Within r2SCAN+rVV10, the band of the O-H stretch of OH bonded to two Al (one mode per cell) at the reacting site after the step O-H* + (O)2HfCl2* → (O)3HfCl* + HCl (earlier: HfCl4 binds at O-H and loses Cl as HCl, then the grafted group loses Cl as HCl to another O-H) on hydroxylated α-Al2O3(0001) surface with 15.3 bridging OH groups per nm² (lateral cell size 1.4 nm²) (remark: the product may have lower forms) is found to have a mean length of the bonds involved in the stretch of 0.960 Å and a k∥ (Cartesian, interatomic, along the bond) of 50.0 eV/Å².
aqueous Si-Si bond oxidation by H2O2 with added HF in the SiH2F-SiH3 cluster used to model silicon (concerted oxidation pathway, 3 extra explicit waters, 1 mol L⁻¹ pre-associated etchant) was studied in ωB97M-V/C-PCM//B3LYP-D4 (remark: this method missed its lab check; the change with temperature is unreliable), where its decadic logarithm of the Eyring–Polanyi rate per bond in s⁻¹ at 80 °C with the pre-formed etchant complex at 1 mol dm⁻³ equals -1.0.
Nb on Hf's site next to S on O's site in monoclinic HfO2 (P21/c) (charge -1, spin 1, on the O site with 3 Hf at a mean 2.08 Å, about C1 symmetry, nucleus: Hf with 6 O at 2.03 to 2.26 Å and 1 S at 2.53 Å, 3.48 Å from the atom with the most spin) was studied in DD-PBE0 on HSE06 geometries, where its net spin within the atom's Voronoi cell equals 0.011 electrons.
a substrate-free Hf0.5Zr0.5O2 film 6 cation layers thick, cut parallel to the (-111) plane of the monoclinic P21/c crystal (Hf and Zr in alternate planes, with 2 H2O taken up on each face, doped with 2 La for Hf and 1 O vacancy per 44 Å² cell, dopants in the middle layers) was studied in r2SCAN+rVV10 (remark: not checked against measurements), where its mean effective co-ordination number of lanthanum equals 6.6, its mean lanthanum bond length ⟨d⟩ equals 2.407 Å, its mean La Bader charge equals 2.12 e, its closest La···La contact distance equals 3.64 Å, its shortest La–V_O distance equals 1.63 Å and its average change in bond vectors far from the dopants equals 0.06 Å.
Within rev-vdW-DF2//r2SCAN+rVV10, the etch step (*O)3Si(OSi(CH3)3) + H2O(g) → (*O)2Si(OH)(OSi(CH3)3) + *OH (H2O breaking the Si-O back bond) on amorphous SiO2 surface with OSiMe3 and OH coverages of 2.1 and 2.1 nm⁻², respectively (at the Si atom initially coordinated to four O atoms at 1.59, 1.61, 1.65 and 1.65 Å, breaking the 1.65 Å bond, 1.45 nm² supercell) (remark: r2SCAN+rVV10 missed its lab check on barriers; one patch of a glass that a learned potential made; one site of one small amorphous model) is found to have a forward barrier from the adsorbed state of 1.03 eV, a relative TS energy (separated reactants = 0) of 0.72 eV and a reverse barrier height of 1.76 eV.
An O atom (bonded to 2 In and 2 Zn; 3.20 Å from the defect) at interstitial H (charge -1; as a hydroxyl; nearest metals Zn at 2.4 Å, In at 2.5 Å, Zn at 2.6 Å, In at 2.7 Å and Zn at 2.7 Å) in amorphous In-Zn-O with In:Zn = 1:2 was studied in r²SCAN (remark: not checked against measurements; a learned potential made the glass; it may ionize in a larger cell; metals trap two of the electrons, and in HSE06 such forms are almost never as stable as charge +1; without the cell's charged background, about 0.2 eV higher per unit of positive charge; with the core hole its sign may differ), where its initial-state O 1s binding energy relative to the average for oxygen in the defect-free film equals 0.26 eV and its initial-state oxygen 1s core-electron binding energy minus that of the same atom without the defect equals -0.17 eV.
Within PBEsol, the band of the O-H stretch of OH bonded to Si (3 modes per cell) at the reacting site after the step O-H* + HfCl4 → O-HfCl3* + HCl on Si(111)–OH at 100% coverage of the Si atop sites (lateral cell size 1.2 nm²) (remark: an idealized termination; the product may have lower forms) is found to have a mean length of the bonds involved in the stretch of 0.975 Å.
the reaction HCOOH* → HCOO* + H* on Ru(10-15) precovered with 1.2 chd per nm² (1.69 nm² cell, chd: 1,3-cyclohexadiene) was studied in optB88-vdW//rev-vdW-DF2 (remark: not checked against measurements), where its ΔE_rxn (species adsorbed separately) equals -1.29 eV.
Within DD-r2SCAN, La on Zr's site next to a vacancy of O in ZrSiO4 (I41/amd) (in its lowest form at each charge) (remark: not checked against measurements) is found to have a transition level ε(-1/+1) measured from the VBM of 4.37 eV, a pressure coefficient of the (+1/-1) transition level relative to the valence band maximum of -5 meV/GPa and a pressure dependence of the (+1/-1) level depth below EC, d(EC − ET)/dP of 31 meV/GPa.
An ordered monolayer of the sulfonic acid C8H18O3S (R-SO3H → RSO3* + H*, R = octyl, H* on a surface anion) on bare tetragonal SrTiO3(001), SrO-ended (3.3 molecules per nm², 1 per cell) was studied in r2SCAN+rVV10 on rev-vdW-DF2 geometries (remark: not checked against measurements), where its energy change per molecule on reaction of the gas with the uncoated surface (negative if energy is released) equals -3.62 eV.
Within ωB97M-V//r2SCAN+rVV10, the reaction Hf(NMe3)* + NMe3(g) → Hf(NMe3)2* at a top Hf atom (originally bonded to 6 F; already out on the surface, 6.3 Å from its lattice site) on HfO2(-111) (monoclinic, fluorinated surface, 18.3 F/nm²) (rebuilt surface structure, A_cell = 1.31 nm²) (remark: not checked against measurements; includes a rearrangement of the surface; the surface has many rebuilt forms, and lower ones may exist; the surface is metastable, as it has a lower form) is found to have a ΔE_rxn for the ligand-uptake step of -1.36 eV.
Within r2SCAN+rVV10, a single Hf adatom on the Mo(100) surface (remark: this method missed its lab check on barriers; probably depends on the cell's size; the slab's magnetism may be an artefact) is found to have an Ea for hopping along the fast-diffusion direction of 0.876 eV and an Ea (exchange mechanism, adatom with surface atom) of 1.490 eV.
Within DD-RSH-CAM, Ta on the Al site in tetragonal Al2SbAs (P-4m2) (atomically ordered alloy) is found to have a shortest Ta–As bond length, q = +2 of 2.50 Å, a Ta off-site displacement, q = +2 of 0.11 Å, a shortest Ta–As bond length, q = +1 of 2.52 Å, a Ta off-site displacement, q = +1 of 0.18 Å, a shortest Ta–As bond length, q = 0 of 2.55 Å and a Ta off-site displacement, q = 0 of 0.12 Å.
A complex of Nb on the Zr site and a H interstitial defect in monoclinic zirconia (charge +1, spin 1/2, about C1 symmetry, nucleus: Zr with 7 O at 2.05 to 2.28 Å, 3.43 Å from the atom with the most spin) was studied in DD-PBE0 on HSE06 geometries, where its net spin within the atom's Voronoi cell equals 0.005 electrons.
Within HSE06, a complex of a Si substitutional and a H interstitial defect in α-germanium (global-minimum configuration found for each charge state) is found to have a minimum eigenvalue of the elastic dipole tensor P(q = -1), electron chemical potential at the VBM (positive for a defect that expands the host) of -0.7 eV, an intermediate principal value of the elastic dipole tensor (positive = expansive) for charge state -1, Fermi level at the VBM of 0.5 eV and a largest principal elastic dipole component, q = -1, Fermi level referenced to and set at the VBM (positive sign for lattice dilation) of 0.5 eV.
the reaction Mo((CH3)3CN)(N(CH3)2)2* → Mo((CH3)3CN)(N(CH3)2)* + N(CH3)2* on Mo/N-terminated β-Mo2N(001) was studied in r2SCAN+rVV10//rev-vdW-DF2 (remark: this method puts whole depositions too far uphill; the program warned about an electronic state), where its ΔE_rxn (species adsorbed separately) equals 0.07 eV.
the saddle point for N migration into the Nb(110) surface (θ_N = 1.6 atoms/nm², between the lowest energy minima in the depth ranges 0–2.15 Å and 2.15–4.3 Å) was studied in rev-vdW-DF2, where its N height above the topmost atoms of the clean surface equals -2.82 Å, its N–Nb nearest-neighbour distance equals 1.99 Å and its Bader charge on N equals -1.51 e.
The band of the C-C stretch of CH bonded to two C and Ru (mixed with the bend of CH bonded to two C and Ru; C-C stretch of CH2 bonded to two C; the 3rd highest in wavenumber of 4 such; one mode per cell) at the reacting site after the step Ru(EtCp)2 → C14H17Ru* + H* (Ru(EtCp)2 dissociates at a C-H bond of an ethyl's CH3) on Ir(111) + 1/4 ML O (fcc hollows, 2×2) (lateral cell size 1.0 nm²) was studied in r2SCAN+rVV10 (remark: the product may have lower forms), where its mean length of the bonds involved in the stretch equals 1.429 Å, its k∥ (Cartesian, interatomic, along the bond) equals 27.8 eV/Å² and its weight of the assigned motion in the band equals 35 %.